Computed values

| compound | space group | case | theory | remark | result |
|---|---|---|---|---|---|
| Cs3Co2W2Cl13 | No. 8 | - | r2SCAN+U+rVV10 | - | volume 27.1 Å³ per atom |
| Zr2Rh2PbBi | No. 115 | - | r2SCAN meta-GGA | - | formation energy -0.69 eV per atom |
| Sr2ZrTiO6 | No. 14 | - | HSE06 hybrid DFT | - | theoretical band gap 4.26 eV |
| Hf3TeS5 | No. 156 | - | r2SCAN meta-GGA | - | density 6.10 g/cm³; energy above competing phases 24 meV/atom; cohesive energy 5.66 eV/atom; states at Fermi level 0.16 per eV per atom |
| ScUO4 | No. 140 | - | r2SCAN meta-GGA | the magnetic order is undecided | magnetic moment 0.17 μB per atom |
| AlVO4 | No. 2 | - | DFT (PBEsol) | - | theoretical band gap 3.13 eV |
| YNb3N4 | No. 166 | - | r2SCAN meta-GGA | - | bulk modulus 279 GPa |
| TaNi2Be | Fm-3m | - | DFT (PBE) | - | density 10.46 g/cm³; energy above competing phases 150 meV/atom; cohesive energy 5.58 eV/atom; states at Fermi level 0.87 per eV per atom |
| CuMnS2 | No. 122 | double counting: fixed, kelvin: 600 | PBEsol+DMFT at 600 K with a fixed double counting, paramagnetic | - | paramagnet's gap by DMFT 0.0 eV; paramagnet's largest lasting local moment along one axis by DMFT 4.1 μB; largest instantaneous local moment along one axis by DMFT 4.24 μB |
| Be4MnSe5 | No. 82 | - | r2SCAN meta-GGA | - | formation energy -0.90 eV per atom |
| Heusler Ni2ZrIn | - | - | DFT (PBE) | - | bulk modulus 141 GPa |
| FrMnF3 | No. 194 | - | r2SCAN+U | - | density 6.14 g/cm³; energy above competing phases -14 meV/atom |
| BaAgTiRuO6 | Pmm2 | - | r2SCAN meta-GGA | - | largest atomic moment 1.30 μB; magnetisation 0.00 T; lead of parallel spins over the best other order -200 meV per magnetic atom |
| Ag2CrF6 | No. 1 | - | r2SCAN+U | - | theoretical least direct gap 0.15 eV |
| CsFeF3 | No. 194 | - | DFT (PBE) | - | density 4.29 g/cm³; energy above competing phases 71 meV/atom; cohesive energy 4.11 eV/atom |
| Li4Mn3F12 | No. 148 | - | r2SCAN+U | - | theoretical least direct gap 1.36 eV |